Simulation summary

PBEsol predicts that rhombohedral MgMn4O8 [#166] (spin-unpolarized) has a total energy relative to the ferromagnetically initialized calculation of 761.9 meV per Mn atom.

LDA predicts that Mn2AlB2 MAB phase [Cmmm] (no spin) (remark: doubtful: it includes the strain energy of another functional's geometry) has a total energy relative to the ferromagnetically initialized calculation of -2.50 meV per Mn atom.

PBE predicts that rhombohedral BiMn2SbO6 [#146] (spin-unpolarized) has a total energy relative to the ferromagnetically initialized calculation of 1260 meV per Mn atom.

WC predicts that LiAgMn2O4 [P2/m] (no spin) (remark: doubtful: it includes the strain energy of another functional's geometry) has a total energy relative to the ferromagnetically initialized calculation of 938.4 meV per Mn atom.

RPBE+U gives trigonal Mn2PCl [#156] (spin-unpolarized) (remark: doubtful: it includes the strain energy of another functional's geometry) a total energy relative to the ferromagnetically initialized calculation of 3080 meV per Mn atom.

LDA predicts that monoclinic MnC2O6 [#14] (ferromagnetic (001) planes stacked antiferromagnetically) (remark: doubtful: it includes the strain energy of another functional's geometry) has a total energy relative to the ferromagnetically initialized calculation of -24.52 meV per Mn atom.

r2SCAN predicts that monoclinic MgMnZnN3 [#9] (ferromagnetic (001) planes stacked antiferromagnetically) (remark: doubtful: it includes the strain energy of another functional's geometry) has a total energy relative to the ferromagnetically initialized calculation of 62.21 meV per Mn atom.

r2SCAN gives monoclinic MnSnTa2O8 [#12] (spin-unpolarized) (remark: doubtful: it includes the strain energy of another functional's geometry) a total energy relative to the ferromagnetically initialized calculation of 3264 meV per Mn atom.

WC predicts that cubic NbMn2Al [#225] (ferromagnetic (111) planes stacked antiferromagnetically) (remark: doubtful: it includes the strain energy of another functional's geometry) has a total energy relative to the ferromagnetically initialized calculation of 91.41 meV per Mn atom.

LAK gives wurtzite MnO [P63mc] (spins alternating (0001) planes) (remark: doubtful: it includes the strain energy of another functional's geometry) a total energy relative to the ferromagnetically initialized calculation of -55.70 meV per Mn atom.

PBE gives rhombohedral MnCdTe2 [#160] (ferromagnetic (10-10) planes stacked antiferromagnetically) (remark: doubtful: it includes the strain energy of another functional's geometry) a total energy relative to the ferromagnetically initialized calculation of -48.72 meV per Mn atom.

PBE gives defect chalcopyrite MnGa2S4 (spin-unpolarized) (remark: doubtful: it includes the strain energy of another functional's geometry) a total energy relative to the ferromagnetically initialized calculation of 2118 meV per Mn atom.

PBEsol+U gives monoclinic MnSbO3 [#15] (spin-unpolarized) (remark: doubtful: it includes the strain energy of another functional's geometry) a total energy relative to the ferromagnetically initialized calculation of 2699 meV per Mn atom.

r2SCAN predicts that orthorhombic ordered MnGa0.5Al0.5 [#47] (spin-unpolarized) (remark: doubtful: it includes the strain energy of another functional's geometry) has a total energy relative to the ferromagnetically initialized calculation of 1054 meV per Mn atom.

SCAN gives cubic Mn3GaN [#221] (ferromagnetic (111) planes stacked antiferromagnetically) (remark: doubtful: it includes the strain energy of another functional's geometry) a total energy relative to the ferromagnetically initialized calculation of -178.4 meV per Mn atom.

optB86b-vdW gives hexagonal ScMn6Sn6 [#191] (spin-unpolarized) (remark: doubtful: it includes the strain energy of another functional's geometry) a total energy relative to the ferromagnetically initialized calculation of 415.0 meV per Mn atom.

PBE gives Li2MnF6 [P-31c] (no spin) a total energy relative to the ferromagnetically initialized calculation of 1994 meV per Mn atom.

PBE gives hexagonal BaMnO3 [#186] (ferromagnetic (10-10) planes stacked antiferromagnetically) (remark: doubtful: it includes the strain energy of another functional's geometry) a total energy relative to the ferromagnetically initialized calculation of -1.70 meV per Mn atom.

PBE gives CsRbMnCl4 [I4mm] (no spin) a total energy relative to the ferromagnetically initialized calculation of 2796 meV per Mn atom.

PBE gives C14 ZrMn2 [#194] (spin-unpolarized) (remark: doubtful: it includes the strain energy of another functional's geometry) a total energy relative to the ferromagnetically initialized calculation of 9.91 meV per Mn atom.

RPBE predicts that orthorhombic Na2MnCl4 [#55] (spin-unpolarized) has a total energy relative to the ferromagnetically initialized calculation of 3199 meV per Mn atom.

PBEsol+U predicts that MnSiN2 [Pna21] (spins alternating (001) planes) (remark: doubtful: it includes the strain energy of another functional's geometry) has a total energy relative to the ferromagnetically initialized calculation of -70.31 meV per Mn atom.

LDA gives HgMn3Te4 [P-3m1] (no spin) (remark: doubtful: it includes the strain energy of another functional's geometry) a total energy relative to the ferromagnetically initialized calculation of 25.09 meV per Mn atom.

HSE06 predicts that BaSrMn2O6 [P-6m2] (no spin) (remark: doubtful: it includes the strain energy of another functional's geometry) has a total energy relative to the ferromagnetically initialized calculation of 2772 meV per Mn atom.

LDA gives monoclinic MnSb2Se4 [#12] (ferromagnetic (001) planes stacked antiferromagnetically) (remark: doubtful: it includes the strain energy of another functional's geometry) a total energy relative to the ferromagnetically initialized calculation of -15.44 meV per Mn atom.

PBE gives orthorhombic MnB4 [#71] (ferromagnetic (001) planes stacked antiferromagnetically) (remark: doubtful: it includes the strain energy of another functional's geometry) a total energy relative to the ferromagnetically initialized calculation of -6.98 meV per Mn atom.

SCAN gives Mn2Pt2GaBi [R3m] (no spin) (remark: doubtful: it includes the strain energy of another functional's geometry) a total energy relative to the ferromagnetically initialized calculation of 2372 meV per Mn atom.

PBEsol gives antiperovskite Mn3ZnC (ferromagnetic (111) planes stacked antiferromagnetically) (remark: doubtful: it includes the strain energy of another functional's geometry) a total energy relative to the ferromagnetically initialized calculation of 31.03 meV per Mn atom.

r2SCAN gives FeB-type MnB [#62] (spin-unpolarized) (remark: doubtful: it includes the strain energy of another functional's geometry) a total energy relative to the ferromagnetically initialized calculation of 566.0 meV per Mn atom.

PBE predicts that hexagonal K6MnTe4 [#186] (spin-unpolarized) (remark: doubtful: it includes the strain energy of another functional's geometry) has a total energy relative to the ferromagnetically initialized calculation of 2824 meV per Mn atom.

r2SCAN predicts that orthorhombic Mn2GaSi [#31] (ferromagnetic (100) planes stacked antiferromagnetically) (remark: doubtful: it includes the strain energy of another functional's geometry) has a total energy relative to the ferromagnetically initialized calculation of 126.7 meV per Mn atom.

LDA gives MnP2O7 [P63/m] (no spin) (remark: doubtful: it includes the strain energy of another functional's geometry) a total energy relative to the ferromagnetically initialized calculation of 1476 meV per Mn atom.